Crystal, Symmetry, Case, Functional, Remark, Result
CuHgInTe3, Cm, "(20-1) surface, ending in Hg over Te", r2SCAN+rVV10, -, E_vac − EF 4.82 eV
Sr3Al2P4, C2/c, "Co on Al's site, in the growth that favours it most", r2SCAN with HSE06 band edges, -, "formation energy (charge +3, Fermi level at VBM) 1.62 eV; formation energy (charge +2, Fermi level at VBM) 1.19 eV; formation energy (charge +1, Fermi level at VBM) 1.18 eV; formation energy (charge 0, Fermi level at VBM) 1.43 eV; formation energy (charge -1, Fermi level at VBM) 1.99 eV; formation energy (charge -2, Fermi level at VBM) 3.69 eV"
Ta2RuPtSn2, No. 122, "interstitial hydrogen atom, optimal growth conditions for forming the defect", r2SCAN with HSE06 band edges, -, "formation energy (charge +1, Fermi level at VBM) 0.36 eV; formation energy (charge -1, Fermi level at VBM) 2.86 eV"
CuCoF4, No. 65, "(110)-oriented surface, terminated by F over Co, from the bulk band edges", HSE06, -, E_vac − E_VBM 8.22 eV
FeTaTe3, No. 11, "(101)-oriented surface, terminated by Te over Te and Ta", r2SCAN+rVV10, -, "Te surface-atom displacement along the outward normal, referenced to the slab center -0.18 Å"
HfZrO4, No. 2, aluminum atom occupying a hafnium lattice site, r2SCAN with HSE06 band edges, -, acceptor level (0/−) above Ev 1.09 eV; acceptor level (0/−) below Ec 4.29 eV
CaF2, -, "interstitial hydrogen diffusion, fluorite-type, singly positive", CCSD(T) embedded in RPA+, this method missed its lab check, migration energy Em for 3D transport 0.46 eV
GaAs, No. 216, "interstitial palladium diffusion, zinc-blende, net charge 0", r2SCAN, -, migration barrier for 3D percolation 0.11 eV
NaTi5Se8, No. 12, "(010)-oriented surface, terminated by NaTi5Se8 over NaTi5Se8", r2SCAN, -, surface energy 0.64 J/m2
CdSnAsP, No. 24, "aluminum atom occupying a tin lattice site, optimal growth conditions for forming the defect", r2SCAN+rVV10 with HSE06 band edges, -, formation energy with the Fermi level at midgap 0.53 eV
PbC10N2H8Br2, No. 12, -, HSE06, -, calculated single-layer band gap 2.18 eV
Ta, Im-3m, dilute Ru solute, r2SCAN, it replaces Ta, solution enthalpy referenced to the pure solute element -1.32 eV; solution energy referenced to the solute chemical potential at saturation 0.06 eV; solute misfit volume -5.7 Å³ per solute atom; maximum binding energy between the solute and a neighbouring vacancy 0.23 eV